We ran DFT-r2SCAN on a Cr_C center in 3C-silicon carbide in F-43m (charge +2, 2 unpaired electrons, Cr relaxed off the site, like an interstitial beside a vacancy) (remark: rough, as a distortion around the defect is nearly unstable; the force constants are rough) and found that its Cr–C stretching force constant for the nearest C among the neighbors of Cr and of its initial site is 7.7 eV/Å², its spring constant for stretching between chromium and each of the 2nd through 3rd closest carbon atoms adjacent to it or to its initial position is 7.4 eV/Å², its longitudinal force constant between Cr and each of the 3 nearest Si atoms neighboring it or its starting site is 12.8 eV/Å² and its Cr–Si stretching force constant for the 4th nearest Si among the neighbors of Cr and of its initial site is -1.6 eV/Å².